BiAlSe [Pnma] | mBEEF | strong-absorption onset (α = 10 μm⁻¹): 2.250 eV | 589 nm reflectivity: 33.35 % | refractive index at 193 nm: 1.393 | extinction coefficient at 193 nm: 2.000
HgCdTl4Si2Se8 [P-42m], lattice fixed to that of Tl4CdHgSi2Te8 | SOGGA11-X | strong-absorption onset (α = 10 μm⁻¹): 3.656 eV | 589 nm reflectivity: 17.85 % | refractive index at 589 nm: 2.463 | refractive index at 193 nm: 2.371 | extinction coefficient at 193 nm: 1.431
NbCu3Se3Te [R3m] | DFT (r2SCAN) | strong-absorption onset (α = 10 μm⁻¹): 2.135 eV | 589 nm reflectivity: 36.48 % | refractive index at 589 nm: 4.011 | extinction coefficient at 589 nm: 0.388 | refractive index at 193 nm: 1.892 | extinction coefficient at 193 nm: 1.497
AgGaOS [P21/c] | DFT (PBEsol) | strong-absorption onset (α = 10 μm⁻¹): 2.781 eV | 589 nm reflectivity: 21.22 % | refractive index at 589 nm: 2.687 | extinction coefficient at 589 nm: 0.221 | refractive index at 193 nm: 1.707 | extinction coefficient at 193 nm: 1.552
Bi2SrO6 [P-31m] | GW (G0W0@r2SCAN) | strong-absorption onset (α = 10 μm⁻¹): 3.725 eV | 589 nm reflectivity: 11.78 % | refractive index at 589 nm: 2.045 | extinction coefficient at 589 nm: 0.000 | refractive index at 193 nm: 2.078 | extinction coefficient at 193 nm: 0.531
β-GaSe [P63/mmc], +1% strain along [0001], no Poisson relaxation | DFT (LDA) | strong-absorption onset (α = 10 μm⁻¹): 2.659 eV | 589 nm reflectivity: 28.96 % | refractive index at 589 nm: 3.325 | extinction coefficient at 589 nm: 0.128 | refractive index at 193 nm: 2.133 | extinction coefficient at 193 nm: 2.299; vs measured: unstrained GaSe (phase not stated): refractive index 2.6 (mid-infrared)
Mg4ZnS5 [R-3m], on the lattice of Mg4ZnSe5 | DFT (PBEsol) | strong-absorption onset (α = 10 μm⁻¹): 3.056 eV | 589 nm reflectivity: 24.04 % | refractive index at 589 nm: 2.924 | extinction coefficient at 589 nm: 0.017 | refractive index at 193 nm: 2.251 | extinction coefficient at 193 nm: 1.705
ZnMg3S3Te [Pm] | DFT (PBEsol) | strong-absorption onset (α = 10 μm⁻¹): 3.353 eV | 589 nm reflectivity: 19.41 % | refractive index at 589 nm: 2.575 | extinction coefficient at 589 nm: 0.013 | refractive index at 193 nm: 2.052 | extinction coefficient at 193 nm: 1.883
GaYAg2GeO6 [C2] | DFT (r2SCAN) | strong-absorption onset (α = 10 μm⁻¹): 4.059 eV | 589 nm reflectivity: 12.77 % | refractive index at 589 nm: 2.112 | extinction coefficient at 589 nm: 0.004 | refractive index at 193 nm: 1.858 | extinction coefficient at 193 nm: 0.929
SnMnAgTlCl6 [R3], lattice fixed to that of TlAgMnSnBr6 | DFT (r2SCAN) (remark: doubtful: the result may have an error that comes from the set-up or the analysis) | strong-absorption onset (α = 10 μm⁻¹): 3.791 eV
AlInCl6 [C2], +0.5% [100] uniaxial strain | r2SCAN+D3(BJ) | strong-absorption onset (α = 10 μm⁻¹): 4.763 eV | 589 nm reflectivity: 9.370 % | refractive index at 589 nm: 1.882 | extinction coefficient at 589 nm: 0.000 | refractive index at 193 nm: 2.091 | extinction coefficient at 193 nm: 0.288
P2S3 [Pnma] | HSE06+D3(BJ) | strong-absorption onset (α = 10 μm⁻¹): 2.187 eV | refractive index at 193 nm: 1.652 | extinction coefficient at 193 nm: 2.078
Mg2SiO4 [C2/m] | DFT (r2SCAN) | strong-absorption onset (α = 10 μm⁻¹): 6.627 eV | 589 nm reflectivity: 7.252 % | refractive index at 589 nm: 1.737 | extinction coefficient at 589 nm: 0.000 | refractive index at 193 nm: 1.972 | extinction coefficient at 193 nm: 0.133; vs measured: Mg2SiO4 (orthorhombic, Pnma): refractive index 1.65 (at 589 nm)
TiBa2GeO6 [P4/mmm], lattice fixed to that of Ba2ZrGeO6 | DFT (PBEsol) | strong-absorption onset (α = 10 μm⁻¹): 2.669 eV | 589 nm reflectivity: 23.28 % | refractive index at 589 nm: 2.864 | extinction coefficient at 589 nm: 0.031 | refractive index at 193 nm: 2.401 | extinction coefficient at 193 nm: 0.878
Zr2SOH2Br2 [Pm], strained +3.6% in shear between [100] and [010] | r2SCAN+D3(BJ) | strong-absorption onset (α = 10 μm⁻¹): 2.979 eV | 589 nm reflectivity: 21.61 % | refractive index at 589 nm: 2.737 | extinction coefficient at 589 nm: 0.000 | refractive index at 193 nm: 2.131 | extinction coefficient at 193 nm: 1.756
K2HfBr5I [I4mm] | rev-vdW-DF2 | strong-absorption onset (α = 10 μm⁻¹): 2.906 eV | 589 nm reflectivity: 15.12 % | refractive index at 589 nm: 2.273 | extinction coefficient at 589 nm: 0.000 | refractive index at 193 nm: 2.369 | extinction coefficient at 193 nm: 0.815